DFT results

NaO2F2 (C2/m); WC; average volume per atom 12.8 Å³/atom
monoclinic Sc3Se2O2 (C2/m, #12); r²SCAN; density of states within about 0.2 eV of the Fermi energy 0.291 states/eV per atom
Ca2GeSe3 (P-3m1); OFR2; formation energy per atom -1.45 eV atom⁻¹
rhombohedral InNi2Y (R-3m, #166); BLYP; formation energy per atom -0.40 eV atom⁻¹
trigonal In2Ca2Se5 (P-3m1, #164); GW (G0W0@r2SCAN); calculated Eg^dir 1.439 eV
cubic ordered NbW0.5Mo0.5 (Fm-3m, #225); r²SCAN; density of states within about 0.2 eV of the Fermi energy 0.584 states/eV per atom; mean Fermi speed 8.079 10⁵ m/s; ħω_p (directional average) 8.191 eV; ⟨ρλ⟩ (orientational average) 6.757 10⁻¹⁶ Ω m²
monoclinic ZnCd5SeS3Te2 (Cm, #8), -3% biaxial strain in the (010) plane, other dimensions held; DFT-LDA; calculated Eg^dir 0.453 eV
tetragonal ZnAg2Ni2 (I4/mmm, #139); r²SCAN (remark: without LO-TO splitting); maximum zone-center phonon frequency (no LO-TO splitting) 246 cm-1
orthorhombic Pt3AlTa (Cmcm, #63), on the lattice of TaAlRu3; r²SCAN; density of states within about 0.2 eV of the Fermi energy 0.393 states/eV per atom
SrMg3Cu2 (P6/mmm); GGA-PBEsol; density of states within about 0.2 eV of the Fermi energy 0.566 states/eV per atom; G_VRH 22.03 GPa; E_Hill 56.79 GPa; elastic stiffness c11 62.92 GPa; elastic stiffness c12 30.60 GPa; elastic stiffness c13 33.12 GPa
orthorhombic Co3MoCr2Ta6 (Immm, #71); GGA-PBEsol; frequency of the lowest Γ-point optical mode (negative values denote imaginary frequencies) 95.45 cm-1
trigonal ordered Cs0.5Rb0.5Te0.5Se0.5 (P3m1, #156); HSE; calculated band gap 1.59 eV
Ga3Al2PAs4 (R3m); WC (remark: doubtful: it includes the strain energy of another functional's geometry); formation energy per atom -0.40 eV atom⁻¹
L10 PtV, +1.5% biaxial strain in the (100) plane; HSE12s (remark: without LO-TO splitting); maximum zone-center phonon frequency (no LO-TO splitting) 229 cm-1
orthorhombic PtPd2ReO6 (Cmmm, #65); r²SCAN; density of states within about 0.2 eV of the Fermi energy 0.580 states/eV per atom
cubic AlAu4Sc (F-43m, #216); HSE; density of states within about 0.2 eV of the Fermi energy 0.157 states/eV per atom; G_VRH 38.95 GPa; E_Hill 106.1 GPa; elastic stiffness c11 160.9 GPa; elastic stiffness c12 112.0 GPa; elastic stiffness c44 53.23 GPa
trigonal AlIn2N3 (P3m1, #156); r²SCAN; frequency of the lowest Γ-point optical mode (negative values denote imaginary frequencies) 71.95 cm-1; κl,avg (300 K) 55.19 W m⁻¹ K⁻¹; lattice contribution to the thermal conductivity normal to the c axis at 300 K 61.18 W m⁻¹ K⁻¹; lattice thermal conductivity κL along c at 300 K 43.20 W m⁻¹ K⁻¹; average κL at 300 K (isotopically pure) 55.61 W m⁻¹ K⁻¹
tetragonal ordered Fe3Sn0.5Ge0.5 (P4/mmm, #123); HSE; calculated band gap 0.00 eV
trigonal CuLa2 (P-3m1, #164); SCAN; average volume per atom 30.2 Å³/atom
tetragonal ordered Ba0.5Sr0.5TaO3 (P4/mmm, #123); DFT-LDA; density of states within about 0.2 eV of the Fermi energy 0.230 states/eV per atom
tetragonal Al2InP2As (I-4m2, #119), -1.5% biaxial strain in the (110) plane; GW (G0W0@r2SCAN); calculated band gap 2.07 eV
rhombohedral AlB4N3P2 (R3m, #160), -1% biaxial strain in the (0001) plane; r²SCAN (remark: without LO-TO splitting); maximum zone-center phonon frequency (no LO-TO splitting) 1116 cm-1
Ga6N5P (P31m); r²SCAN; D_calc 5.700 g/cm3; mean nearest-neighbour distance 1.984 angstrom; a 5.705 angstrom; lattice parameter c 5.368 angstrom; mean radius of the first coordination shell around the gallium site 1.973 angstrom
PtZnF6 (R-3), on the lattice of PtHgF6; HLE17; calculated band gap 2.19 eV